Relaxed structures from a DFT study of interstitial H near the interface of amorphous Al2O3 on monolayer MoS2

They can include metastable forms and reference structures, such as a clean host or a free molecule. Learned potentials proposed many of the starting structures, and made any amorphous part.

A periodic cell (Al120H17Mo32O188S64, charge -1), relaxed in HSE06+D3(BJ):
421
Lattice="12.6898 10.9897 0 -12.6898 10.9897 0 0 0 19.6064" pbc="T T T"
H -2.328 16.144 0.384
S -1.375 15.598 1.234
S 5.131 4.498 1.547
S 0.402 7.24 1.549
S 6.712 7.255 1.546
S -7.519 9.986 1.543
S -4.355 9.983 1.541
S -5.956 12.742 1.529
S -2.761 12.717 1.522
S -4.417 15.5 1.51
S 0.428 18.231 1.513
S 3.591 18.215 1.55
S -2.823 18.276 1.517
S 0.372 1.764 1.62
S -4.36 4.494 1.558
S -1.182 4.493 1.561
S 1.968 4.491 1.584
S -5.94 7.237 1.558
S -2.775 7.245 1.551
S 3.566 7.236 1.557
S -10.686 9.982 1.563
S -1.202 9.989 1.568
S 1.995 9.993 1.583
S 5.152 9.995 1.564
S 8.309 10.001 1.556
S 11.463 9.996 1.559
S -9.119 12.742 1.552
S 3.572 12.748 1.584
S 6.736 12.743 1.564
S 9.909 12.739 1.568
S 1.942 15.456 1.612
S 5.155 15.483 1.565
S 0.388 12.816 1.657
Mo -2.781 14.608 2.991
Mo -1.218 17.309 2.984
Mo -2.772 3.589 3.1
Mo 0.39 3.594 3.134
Mo 3.565 3.577 3.101
Mo -4.355 6.325 3.092
Mo -1.186 6.331 3.085
Mo 1.982 6.328 3.099
Mo 5.146 6.32 3.095
Mo -9.095 9.059 3.081
Mo -5.935 9.077 3.087
Mo -2.776 9.076 3.096
Mo 0.383 9.065 3.093
Mo 3.58 9.059 3.101
Mo 6.736 9.076 3.098
Mo 9.895 9.084 3.094
Mo -10.7 11.824 3.092
Mo -7.53 11.821 3.078
Mo -4.365 11.828 3.059
Mo -1.188 11.813 3.102
Mo 1.991 11.824 3.122
Mo 5.157 11.823 3.108
Mo 8.317 11.822 3.1
Mo 11.487 11.811 3.112
Mo -5.963 14.571 3.074
Mo 3.585 14.576 3.125
Mo 6.746 14.573 3.103
Mo -4.383 17.322 3.059
Mo 2.003 17.316 3.089
Mo 5.168 17.313 3.101
Mo 0.375 20.053 3.061
Mo 0.445 14.569 3.267
S 0.398 1.738 4.646
S -4.355 4.499 4.639
S -1.2 4.526 4.633
S 5.159 4.486 4.632
S -2.769 7.246 4.625
S 0.394 7.241 4.633
S 3.571 7.232 4.641
S 6.743 7.234 4.626
S -5.935 7.25 4.632
S -10.717 9.958 4.574
S -7.523 9.993 4.621
S -4.357 10.011 4.621
S -1.195 9.987 4.637
S 1.978 9.964 4.608
S 5.156 9.987 4.642
S 8.321 9.989 4.643
S 11.5 9.967 4.629
S -9.108 12.724 4.62
S -5.939 12.74 4.611
S 3.583 12.734 4.644
S 6.742 12.741 4.644
S 9.905 12.743 4.631
S -2.782 12.781 4.57
S -4.344 15.481 4.583
S -1.232 15.531 4.568
S -2.765 18.209 4.581
S 0.37 18.213 4.577
S 3.579 18.235 4.632
S 1.99 4.505 4.652
S 0.393 12.693 4.69
S 2.043 15.537 4.693
S 5.175 15.489 4.651
H -10.692 10.616 6.587
H 1.985 10.667 6.616
H -4.326 6.972 6.788
H -4.309 17.89 6.767
H -3.782 12.634 6.939
H 9.059 12.865 7.044
O -1.282 3.488 7.337
H -9.473 13.289 7.339
H 3.213 13.282 7.34
O -1.266 14.458 7.294
O 2.252 2.602 7.384
O 2.257 13.606 7.386
O -10.422 10.865 7.481
O 2.247 10.908 7.513
O -1.022 6.554 7.71
O -4.146 6.886 7.731
O -2.117 9.128 7.713
O -1.014 17.482 7.735
O -4.153 17.837 7.717
O -2.116 20.063 7.681
O -0.372 11.624 7.836
O -3.317 12.542 7.77
O -7.956 13.017 7.792
O 4.743 13.039 7.807
O -0.342 0.608 7.851
O 0.754 8.876 7.892
O 9.468 12.599 7.869
O 0.748 19.838 7.885
Al -1.555 12.967 8.05
O -6.056 15.548 8.014
O 6.688 15.551 8.019
O 3.859 4.777 8.114
Al -0.668 4.862 8.134
O 1.087 5.322 8.08
O 3.923 15.803 8.068
O 1.106 16.301 8.067
Al 1.337 1.283 8.246
Al -1.433 2.007 8.171
Al -2.434 7.529 8.211
Al -0.639 15.78 8.172
Al -2.429 18.466 8.197
Al -0.69 20.824 8.239
Al 0.772 7.122 8.314
O 2.733 7.567 8.339
Al -0.675 9.869 8.254
Al 1.293 12.322 8.268
Al 0.755 18.084 8.312
O 2.748 18.546 8.324
O -8.095 9.902 8.411
O 4.56 9.902 8.434
Al -7.432 14.583 8.411
Al 5.299 14.602 8.41
Al 2.293 15.074 8.415
Al 2.216 4.037 8.479
Al -10.197 9.34 8.479
Al 2.499 9.37 8.49
Al -5.539 6.076 8.626
O -7.038 7.144 8.584
O 5.618 7.131 8.587
Al -5.564 17.055 8.609
Al -7.494 11.596 8.701
Al 5.189 11.603 8.698
Al 3.963 6.403 8.772
Al 4 17.416 8.764
O 6.855 12.063 9.136
O 0.496 2.734 9.226
O -5.832 12.075 9.151
O 0.509 13.74 9.252
Al -7.147 8.739 9.359
Al 5.517 8.724 9.366
Al -4.084 12.41 9.407
Al 8.578 12.382 9.414
O -10.34 12.068 9.684
O 2.309 12.099 9.71
O -1.984 12.913 9.79
O -1.836 1.909 9.925
O -1.105 4.797 9.863
O -2.572 7.186 9.912
O -1.085 15.696 9.895
O -2.561 18.132 9.899
O 0.234 7.295 10.013
O -0.632 9.941 10.047
O 0.237 18.251 10.02
O -0.661 20.871 10.025
O 2.725 14.793 10.099
O 2.644 3.736 10.16
O 6.873 9.353 10.242
O -10.531 9.627 10.242
O -3.352 10.982 10.168
O 9.37 11.002 10.174
O -7.418 14.368 10.201
O 5.318 14.411 10.209
O -5.083 6.182 10.333
O -5.796 9.338 10.255
O 2.155 9.657 10.254
O -5.089 17.172 10.311
O 3.715 6.14 10.527
O -7.819 11.518 10.507
O 4.862 11.56 10.494
O 3.759 17.16 10.521
Al 1.715 13.488 10.636
O 8.049 13.549 10.647
O -4.646 13.561 10.647
Al 1.627 2.37 10.662
Al -0.889 3.233 10.678
Al -0.85 14.044 10.677
Al -1.141 17.28 10.739
Al -1.152 6.366 10.759
Al -1.595 11.254 10.785
Al 11.216 11.258 10.816
O -8.046 8.592 10.863
O 4.644 8.559 10.884
Al 0.582 8.821 10.915
Al -9.551 11.107 10.946
Al 3.139 11.144 10.941
Al -6.45 12.904 10.854
Al 6.234 12.916 10.865
Al 0.572 19.795 10.911
Al 4.013 4.43 11.108
Al -4.465 10.07 11.116
Al 8.231 10.079 11.084
Al 4.055 15.46 11.114
Al -3.737 7.12 11.332
Al -3.725 18.086 11.308
O 0.12 0.945 11.399
O -0.177 12.188 11.384
Al 3.43 7.536 11.63
Al 3.43 18.564 11.613
Al 5.637 9.95 11.73
Al -7.057 9.955 11.731
O 0.515 3.242 11.84
Al -5.831 5.593 11.808
O 9.177 8.798 11.813
O 0.597 14.301 11.826
Al -5.835 16.587 11.785
O -3.508 8.806 11.851
O -2.109 3.503 12.032
O -5.624 11.162 11.996
O 7.065 11.164 11.985
O -2.079 14.424 12.045
O -2.436 6.198 12.108
O 1.772 7.91 12.127
O -10.077 12.64 12.148
O 2.588 12.66 12.121
Al -3.815 14.101 12.067
Al 8.862 14.1 12.075
O -2.441 17.141 12.087
O 1.768 18.904 12.122
O -0.109 5.683 12.247
O 5.336 4.956 12.287
O -0.62 8.41 12.322
O 5.332 15.967 12.335
O -0.107 16.688 12.274
O -0.617 19.411 12.344
O -8.779 10.337 12.421
O 3.92 10.356 12.395
O -2.09 10.805 12.5
O 10.638 10.811 12.504
O 2.891 4.364 12.635
O -6.798 13.264 12.614
O 5.885 13.271 12.625
O 2.922 15.353 12.619
O -4.964 4.297 12.679
O 7.771 6.774 12.732
O -4.957 15.293 12.669
O -4.924 6.777 12.751
Al 0.755 1.54 12.918
Al 0.718 12.604 12.864
Al -2.119 9.104 13.045
Al -2.142 20.082 12.992
Al 1.018 4.423 13.097
Al -1.724 4.911 13.091
Al 0.474 7.147 13.122
Al 1.05 15.446 13.107
Al -1.703 15.864 13.069
Al 0.483 18.152 13.137
O -6.466 9.027 13.165
O 6.225 9.016 13.156
O -3.863 12.783 13.2
O 8.84 12.777 13.203
O 4.027 7.121 13.304
O 4.036 18.145 13.267
Al -5.592 12.233 13.605
Al 7.099 12.234 13.606
Al -9.478 13.689 13.612
Al 3.212 13.704 13.631
O 1.373 11.033 13.672
Al -2.359 12.041 13.69
Al 10.336 12.026 13.712
Al -6.587 14.792 13.675
Al 6.076 14.795 13.729
Al 3.114 10.819 13.821
O -11.27 11.022 13.789
Al -9.534 10.828 13.867
Al 3.406 5.582 13.996
Al 3.484 16.575 13.965
O -0.68 1.548 14.09
O 1.488 2.852 14.136
Al -4.547 5.696 14.099
O 1.578 5.874 14.12
Al -7.76 8.399 14.144
Al 4.926 8.401 14.132
O -0.683 12.541 14.086
O 1.485 13.85 14.136
Al -4.539 16.678 14.076
O 1.62 16.864 14.132
O -0.488 4.341 14.307
O -3.03 4.759 14.303
O -0.473 15.334 14.317
O -3.018 15.738 14.286
O 9.502 8.633 14.445
O 4.356 3.872 14.469
O -3.224 8.634 14.464
O 4.32 14.875 14.532
O -0.586 7.134 14.648
O 3.736 12.255 14.612
Al -5.185 9.146 14.734
Al 7.509 9.136 14.733
O -8.937 12.283 14.652
O -0.54 18.142 14.684
O -5.724 10.903 14.786
O 6.973 10.89 14.776
O -5.8 13.597 14.808
O 6.884 13.583 14.816
O -6.101 16.225 14.781
O 6.593 16.223 14.79
O -9 9.506 14.924
O 3.662 9.492 14.872
O -0.985 9.746 14.859
Al 0.259 10.95 15.027
O -0.959 20.751 14.966
Al -12.399 10.939 15.115
O -2.894 11.424 15.2
O 9.789 11.417 15.215
Al -0.093 2.826 15.387
Al -0.083 13.809 15.382
O -6.634 8.248 15.471
O 6.042 8.245 15.463
Al 0.059 5.636 15.66
O -4.191 6.529 15.71
Al 0.077 16.622 15.665
O 3.775 16.973 15.702
O -4.182 17.529 15.679
Al -2.532 18.115 15.736
O 3.659 5.851 15.788
Al -2.549 7.121 15.754
Al -2.786 4.343 16.037
Al -0.137 8.374 15.95
Al -2.644 9.796 15.997
Al 10.068 9.794 16.015
Al -2.754 15.325 16.014
Al -0.123 19.362 16.009
O 1.172 9.609 16.068
O -1.884 2.816 16.235
Al 4.45 4.327 16.228
O 0.534 12.257 16.223
O -1.864 13.8 16.232
O 1.194 20.59 16.175
O 0.528 1.293 16.259
O -1.672 5.663 16.391
Al 2.885 9.504 16.448
O -4.424 9.624 16.406
O 8.273 9.606 16.394
Al -8.581 12.429 16.397
Al 4.107 12.381 16.352
Al 4.307 15.386 16.398
O -1.661 16.654 16.381
O 0.69 4.111 16.473
Al -9.772 9.541 16.503
O 0.679 15.091 16.5
Al -5.607 5.479 16.566
O 0.98 6.999 16.592
Al -5.598 11.008 16.622
Al 7.095 10.995 16.616
Al -5.641 13.735 16.567
Al 7.004 13.728 16.577
Al -5.564 16.486 16.556
O 1.009 17.952 16.643
O -1.771 8.349 16.738
Al -2.815 12.374 16.67
Al 9.855 12.38 16.679
O 3.382 3.014 16.805
O -4.362 4.11 16.776
O 3.335 13.901 16.768
O -4.325 15.111 16.761
O -1.777 19.318 16.769
O -6.928 12.301 16.866
O 5.75 12.27 16.853
O -6.753 15.071 17.026
O 5.879 15.064 17.022
Al 2.721 17.62 16.987
Al 2.652 6.61 17.076
O -4.506 12.424 17.125
O 8.163 12.419 17.13
Al -7.082 8.072 17.157
Al 5.594 8.067 17.15
O 3.03 11.148 17.156
O -9.658 11.201 17.195
O 3.657 8.13 17.264
O -9.017 8.152 17.306
O -2.096 10.972 17.456
O 10.571 10.982 17.483
Al 1.997 3.827 17.599
O -6.354 6.637 17.642
O 6.352 6.643 17.624
Al 1.392 11.748 17.646
Al 1.992 14.722 17.575
O -6.709 9.774 17.674
O 5.986 9.761 17.673
Al -11.299 11.796 17.686
O 2.944 16.135 17.886
H -1.327 10.815 18.03
H 11.347 10.849 18.054
O 2.644 5.294 18.177
H -7.166 10.179 18.414
H 5.486 10.192 18.369
O 1.565 2.377 18.56
O 0.373 10.731 18.573
O -12.335 10.819 18.637
O 1.544 13.308 18.561
H 0.655 10.208 19.32
H 0.644 21.163 19.279
H 1.04 2.388 19.377
H 1.026 13.302 19.388
